Compound	Symmetry	System	Theory	Remark	Result	observed
TlMo₂O₂Cl₇	Pmmn	-	PBEsol+DMFT	-	largest paramagnetic-state d-shell local moment at long times 0.914 μB; maximum short-time (τ = 0) d-shell moment 1.736 μB	-
BaAl₃GaO₇	P6₃	-	DFT-PBEsol	-	mean high-frequency relative permittivity 3.393; n_∞ (orientational average) 1.842; birefringence (n_e − n_o) 0.025	-
Nb₂IrAl₃	P6₃/mmc	(10-10) facet, 8.9 Å thick film	hybrid DFT (HSE06)	doubtful: it includes the strain energy of another functional's geometry	surface energy per unit area 1.91 J/m2	-
ordered LaIn₀.₅Ga₀.₅	Fm-3m	-	DFT (r2SCAN)	-	DOS near E_F (about ±0.2 eV) 0.490 states/eV per atom; mean magnitude of the group velocity on the Fermi surface 4.209 10⁵ m/s	-
InGa5Al2N8	P-4m2	C substituting for N (next to 1 Al and 3 Ga), 1 in 16	MACE-MPA-0 (machine-learned potential)	-	substitution energy 2.75 eV	-
TaO₂I	Cmcm	-	DFT (LDA)	doubtful: it includes the strain energy of another functional's geometry	enthalpy of formation -2.54 eV atom⁻¹	-
ReSSe	I-4m2	-	DFT (r2SCAN)	-	a 6.862 angstrom; cell parameter along the c axis 9.701 angstrom	-
Mg2PbMnO6	R3	neutral O vacancy (site 2 of 2), 40-atom cell	r2SCAN+rVV10	-	total spin moment m_s of the cell 12 μB; maximum site-projected spin moment 2.638 μB	-
ZrNbAl4	F-43m	Sc substituting for Zr, 1 in 4	hybrid DFT (HSE06)	-	DOS near E_F (about ±0.4 eV) 0.299 states/eV per atom	-
Pt₃Bi₂Se₂	I2₁3	point defect Pd_Pt, 1/12 substitution	DFT-PBEsol	-	DOS near E_F (about ±0.4 eV) 0.272 states/eV per atom	-
KTlO	C2/m	(010) surface, 7.2 Å film	DFT-PBEsol	-	surface energy per unit area 0.31 J/m2	-
rhombohedral graphite (carbon)	-	point defect Ge_C, 1/50 substitution	DFT (LDA)	-	calculated largest energy gap near the Fermi level 0.252 eV; calculated E_gap (HOMO-LUMO) 0.252 eV	undoped C (diamond, Fd-3m): band gap 5.4 eV (300 K)